BFeO4Sn in Pnma, #62; r2SCAN+U+rVV10; bulk modulus 88 GPa
Ge2S14Y6Zn in P3, #143; HSE; calculated band gap 3.13 eV
Al3CoFe in P3m1, #156, (10-10) surface plane; r²SCAN; surface energy 1.70 J/m2
Cr3NZn2 in P4_132, #213; r²SCAN; formation energy -0.27 eV/atom
N16NaSr7Ti4V4 in Cm, #8, double counting: fixed, bands: r2scan, kelvin: 600; r2SCAN+DMFT at 600 K with a fixed double counting; magnetic ions' share of the states at the poorer edge of the gap by DMFT, taken as 0 if there is no gap or a wide band sets it 0.00 %
Ni2Pd5Sb in I4/mmm; r²SCAN; formation energy -0.17 eV/atom
FeGa2S5 in Pnma, #62; r2SCAN+rVV10; density 3.66 g/cm³; energy above competing phases 132 meV/atom; cohesive energy 3.89 eV/atom
AlAs2Cu3 in P31m, #157; r2SCAN+rVV10; density 6.17 g/cm³; energy above competing phases 78 meV/atom; cohesive energy 3.83 eV/atom; states at Fermi level 0.14 per eV per atom
Nb3O10Rh in Pm, #6, double counting: following, bands: r2scan, kelvin: 600; r2SCAN+DMFT at 600 K, paramagnetic; paramagnet's gap by DMFT 0.0 eV; mass enhancement by DMFT 1.12; electronic heat capacity coefficient γ by DMFT, per formula unit 4.6 mJ/(mol K²); paramagnet's largest lasting local moment along one axis by DMFT 0.12 μB; largest instantaneous local moment along one axis by DMFT 1.43 μB
Ag4P3 in C2/m, no spin; r2SCAN+rVV10; volume 18.1 Å³/atom
Cu2PtTi in Pnma, #62; r²SCAN; formation energy -0.50 eV/atom
Zn3Sb2As4 in P21/c; r²SCAN; density 5.30 g/cm³; energy above competing phases -4 meV/atom; cohesive energy 2.52 eV/atom
CuF6KNi in F-43m, #216; HSE; largest atomic moment 1.69 μB; magnetisation 0.00 T
FeNiAl2 in Fm-3m, double counting: fixed, kelvin: 600; PBEsol+DMFT at 600 K with a fixed double counting; magnetic ions' share of the states at the poorer edge of the gap by DMFT, taken as 0 if there is no gap or a wide band sets it 0.00 %
In4LaY in Imm2, #44; r²SCAN; formation energy -0.61 eV/atom
In2S5Zn2 in R3m, #160, (01-12) surface plane; r2SCAN+rVV10; surface energy 0.54 J/m2
Fe2GeSn in P2_1, #4; r²SCAN; largest atomic moment 2.62 μB; magnetisation 0.00 T; size of the spin polarisation at Fermi level 0.00 %; lead of parallel spins over the best other order -15 meV per magnetic atom
AsLi2S4Sc3 in R-3m, #166, temperature: 2400; PET-MAD, by classical dynamics at 300 K; linear thermal expansion at 300 K in dynamics under a universal potential 20.3 10⁻⁶/K
cobalt(II) arsenate (Co3(AsO4)2) in Cmce, #64; r2SCAN+U; energy to give off O2 3.83 eV per molecule; mass that the first step gives off as O2 4.7 %
AsK8O24ReSr2W4 in P1, #1, no spin; HSE; volume 19.8 Å³/atom
Mn3O6W in R-3, #148; r2SCAN+U; density 6.18 g/cm³; energy above competing phases 14 meV/atom
Ir2Au3 in I4/mmm; r²SCAN; magnetic moment 0.00 μB/atom
Ba2LaNb4O15Ru in P4/mbm, #127; r²SCAN; largest atomic moment 0.56 μB; magnetisation 0.00 T; size of the spin polarisation at Fermi level 0.00 %; lead of parallel spins over the best other order -7 meV per magnetic atom
orthorhombic copper germanate; r2SCAN+U+rVV10; magnetic moment 0.00 μB/atom
Ag2NbS4Ti in P6_3/mmc, #194; r2SCAN+rVV10 (remark: the magnetic order is undecided); magnetic moment 0.00 μB/atom
Ag2S3SnZn in Ama2, #40; r2SCAN+rVV10; volume 21.0 Å³/atom
GaSi2 in C2/c; r²SCAN; density 3.45 g/cm³; energy above competing phases 39 meV/atom; cohesive energy 4.02 eV/atom; states at Fermi level 0.11 per eV per atom
PdSi6 in P-3m1, #164; r²SCAN; formation energy -0.10 eV/atom
ZrO2 in P4/nmm; r²SCAN; density 6.51 g/cm³; energy above competing phases 193 meV/atom; cohesive energy 7.34 eV/atom [lab value: ZrO2 (phase not stated): density = 6.1 g/cm³ (structural zirconia ceramic), cohesive energy = 7.573 eV per atom (heats of formation)]
Al2Mn4TiV in P4/mmm, #123, double counting: fixed, bands: r2scan, kelvin: 600; r2SCAN+DMFT at 600 K with a fixed double counting; magnetic ions' share of the states at the poorer edge of the gap by DMFT, taken as 0 if there is no gap or a wide band sets it 0.00 %
Cr2O6W in P321, #150; r2SCAN+U; formation energy -2.27 eV/atom
Au2UTe6 in P4/nmm; r2SCAN+rVV10; largest atomic moment 2.59 μB; magnetisation 0.00 T; size of the spin polarisation at Fermi level 0.00 %; lead of parallel spins over the best other order -263 meV per magnetic atom